Simulation summary

[DD-PBE0] triclinic Cs2Cd3Zr2S8 (cesium cadmium zirconium sulfide) in #2: calculated band gap Eg = 3.94 eV
[DFT (PBEsol)] hexagonal La3CuSnSe7 (lanthanum copper tin selenide) in #173, uniaxial [11-20] strain of -1.5%: cell volume per atom = 25.3 Å^3/atom
[DFT (PBEsol)] trigonal CuRh2 intermetallic in #164 (remark: doubtful): electrical resistivity at 300 K = 6.3 μΩ-cm
[r2SCAN meta-GGA] La6BiSe12 in R-3 (remark: without LO-TO splitting): highest-frequency Γ mode without LO–TO splitting = 187 cm^-1
[PET-MAD-S 1.6 (machine-learned potential)] rhombohedral Y6WO12 (yttrium tungsten oxide) in #148, under biaxial strain of -1.5% in the (11-20) plane: energy relative to the unstrained structure = 4.885 meV per atom, average in-plane stress (tensile positive) = -3.905 GPa
[SevenNet-l3i5 (machine-learned potential)] tetragonal MgTaNi2 intermetallic in #123: ΔHf = -0.24 eV atom⁻¹
[r2SCAN meta-GGA] tetragonal PtZn3 intermetallic in #123: calculated band gap Eg = 0.00 eV
[HSE06 hybrid DFT] orthorhombic ordered Ti0.5Hf0.5B in #38: lowest zone-center optical phonon frequency (negative if imaginary) = 252.7 cm^-1
[HSE06 hybrid DFT] tetragonal KRb3Pt2H4 (potassium rubidium platinum hydride) in #115: calculated direct band gap = 2.803 eV
[HSE06 hybrid DFT] D022 TaAl3, [100], [001] shear strain component = +2.25%: density of electronic states g(E) within roughly 0.2 eV on either side of the Fermi level = 0.107 states/eV per atom, energy relative to the unstrained structure = 2.856 meV per atom, shear stress σs = 2.596 GPa
[HSE06 hybrid DFT] orthorhombic TaW4Ru intermetallic in #35: density of electronic states g(E) within roughly 0.2 eV on either side of the Fermi level = 0.567 states/eV per atom
[r2SCAN meta-GGA] tetragonal Fr3ScF6 (francium scandium fluoride) in #87, in the unit cell of Fr3LuF6: average nearest-neighbor distance ⟨dNN⟩ = 2.363 angstrom, average of the 6 shortest interatomic distances from the Sc site = 2.038 angstrom